DFT results

1. perovskite-phase KTaO3, stress-free, space group Pm-3m, pseudocubic axes a ≤ b ≤ c: PBEsol on r2SCAN+rVV10 geometries (remark: not checked against measurements) mean Born dynamical charge of oxygen in the a direction -3.30 e, ⟨Z*bb⟩ of O -3.30 e, average Born effective charge of O along the c axis -3.30 e
2. (La, Ga) co-substituted perovskite CaTiO3 (4 La on Ca sites and 4 Ga on Ti sites per 8 formula units), single SQS, zero stress, space group P1, pseudocubic axes with a ≤ b ≤ c: PBEsol on r2SCAN+rVV10 geometries (remark: not checked against measurements) mean Born dynamical charge of oxygen in the a direction -2.75 e, ⟨Z*bb⟩ of O -2.74 e, average Born effective charge of O along the c axis -2.76 e
3. rock-salt MgO with 2 Be for Mg in 16 formula units, one quasi-random cell, (111) film at +2% biaxial strain, space group P1, pseudocubic axes a ≤ b ≤ c: PBEsol on r2SCAN+rVV10 geometries (remark: not checked against measurements) mean Born dynamical charge of oxygen in the a direction -1.97 e, ⟨Z*bb⟩ of O -1.97 e, average Born effective charge of O along the c axis -1.97 e
4. Ruddlesden-Popper Sr4Ti3O10, (001) film at -0.5% biaxial strain, space group Cmce, the ideal Ruddlesden-Popper cell's axes a ≤ b: PBEsol on r2SCAN+rVV10 geometries (remark: not checked against measurements) mean Born dynamical charge of oxygen in the a direction -3.14 e, ⟨Z*bb⟩ of O -3.14 e, average Born effective charge of O along the c axis -2.90 e
5. (Al, Nb) co-doped CaTiO3 perovskite (1 Al and 1 Nb on Ti sites per 8 f.u.), minimum-energy configuration among those sampled, fully optimized, P-1 symmetry, a ≤ b ≤ c in pseudocubic notation: PBEsol on r2SCAN+rVV10 geometries (remark: not checked against measurements) mean Born dynamical charge of oxygen in the a direction -2.99 e, ⟨Z*bb⟩ of O -2.99 e, average Born effective charge of O along the c axis -2.99 e
6. rutile TiO2 supercell (16 formula units) with 1 Sc substituting for Ti and 1 F for O, lowest-energy config. found, stress = 0, SG Cm, ideal rutile axes, a ≤ b: PBEsol on r2SCAN+rVV10 geometries (remark: not checked against measurements) mean Born dynamical charge of oxygen in the a direction -3.03 e, ⟨Z*bb⟩ of O -3.03 e, average Born effective charge of O along the c axis -3.70 e, mean Born dynamical charge of fluorine in the a direction -1.72 e, ⟨Z*bb⟩ of F -1.72 e, average Born effective charge of F along the c axis -1.85 e
7. TiO2 (anatase, 8 f.u.) with 1 of the Ti sites occupied by Sr and 1 of the O sites vacant, energetically preferred among sampled configurations, mechanically free, P1 structure, axes a ≤ b of the anatase parent cell: PBEsol on r2SCAN+rVV10 geometries (remark: not checked against measurements; the anatase cell is probably only metastable; the anatase cell is partly reconstructed) mean Born dynamical charge of oxygen in the a direction -2.82 e, ⟨Z*bb⟩ of O -2.47 e, average Born effective charge of O along the c axis -2.73 e
8. rutile TiO2 supercell (8 formula units) with 1 Al substituting for Ti and 1 F for O, lowest-energy configuration found, (101) film coherently strained to RuO2, space group P1, ideal rutile axes: PBEsol on r2SCAN+rVV10 geometries (remark: not checked against measurements; for one orientation of the dopants) mean Born dynamical charge of oxygen in the a direction -2.92 e, ⟨Z*bb⟩ of O -2.81 e, average Born effective charge of O along the c axis -3.36 e, mean Born dynamical charge of fluorine in the a direction -1.61 e, ⟨Z*bb⟩ of F -1.56 e, average Born effective charge of F along the c axis -1.68 e
9. (Al, Nb) co-doped SrTiO3 perovskite (1 Al and 1 Nb on Ti sites per 4 f.u.), minimum-energy configuration among those sampled, fully optimized, P4/m symmetry, a ≤ b ≤ c in pseudocubic notation: PBEsol on r2SCAN+rVV10 geometries (remark: not checked against measurements) mean Born dynamical charge of oxygen in the a direction -2.92 e, ⟨Z*bb⟩ of O -2.92 e, average Born effective charge of O along the c axis -2.94 e
10. rutile TiO2 with 1 Al for Ti and 1 F for O in 8 formula units, lowest arrangement found, (001) film at -2% biaxial strain, space group Cm, the ideal rutile cell's axes a ≤ b: PBEsol on r2SCAN+rVV10 geometries (remark: not checked against measurements) mean Born dynamical charge of oxygen in the a direction -2.92 e, ⟨Z*bb⟩ of O -2.92 e, average Born effective charge of O along the c axis -3.35 e, mean Born dynamical charge of fluorine in the a direction -1.63 e, ⟨Z*bb⟩ of F -1.63 e, average Born effective charge of F along the c axis -1.68 e
11. a (001) superlattice of rock-salt SrO and BaO, 2 and 2 cation planes in turn, stress-free, space group P4/nmm, pseudocubic axes a ≤ b: PBEsol on r2SCAN+rVV10 geometries (remark: not checked against measurements) mean Born dynamical charge of oxygen in the a direction -2.63 e, ⟨Z*bb⟩ of O -2.63 e, average Born effective charge of O along the c axis -2.56 e
12. RP-type layered perovskite Ca3Hf2O7, (001) film at -2% biaxial strain, space group Cmc21, the ideal Ruddlesden-Popper cell's axes a ≤ b: PBEsol on r2SCAN+rVV10 geometries (remark: not checked against measurements) mean Born dynamical charge of oxygen in the a direction -2.62 e, ⟨Z*bb⟩ of O -2.62 e, average Born effective charge of O along the c axis -2.53 e
13. perovskite BaTiO3 with 1 Y for Ti and 1 Ta for Ti in 8 formula units, lowest arrangement found, stress-free, space group Cm, pseudocubic axes a ≤ b ≤ c: PBEsol on r2SCAN+rVV10 geometries (remark: not checked against measurements) mean Born dynamical charge of oxygen in the a direction -2.92 e, ⟨Z*bb⟩ of O -2.92 e, average Born effective charge of O along the c axis -2.71 e
14. rutile TiO2 with 1 Al for Ti and 1 interstitial Li in 16 formula units, lowest arrangement found, stress-free, space group Cm, the ideal rutile cell's axes a ≤ b: PBEsol on r2SCAN+rVV10 geometries (remark: not checked against measurements; the rutile cell can't hold a distortion that may lower it) mean Born dynamical charge of oxygen in the a direction -2.82 e, ⟨Z*bb⟩ of O -2.85 e, average Born effective charge of O along the c axis -3.52 e, mean Born dynamical charge of lithium in the a direction 1.20 e, ⟨Z*bb⟩ of Li 1.01 e, average Born effective charge of Li along the c axis 1.13 e
15. perovskite-phase CaZrO3, (111) layer biaxially strained by -2%, P21/c space group, pseudocubic axes a, b, c sorted from shortest to longest: PBEsol on r2SCAN+rVV10 geometries (remark: not checked against measurements) mean Born dynamical charge of oxygen in the a direction -2.69 e, ⟨Z*bb⟩ of O -2.76 e, average Born effective charge of O along the c axis -2.76 e
16. anatase (TiO2)_8 containing 1 substitutional Hf at Ti positions, (101)-oriented film under 0% biaxial strain, space group P-42m, axes of the ideal anatase cell: PBEsol on r2SCAN+rVV10 geometries (remark: not checked against measurements) mean Born dynamical charge of oxygen in the a direction -3.19 e, ⟨Z*bb⟩ of O -3.19 e, average Born effective charge of O along the c axis -2.79 e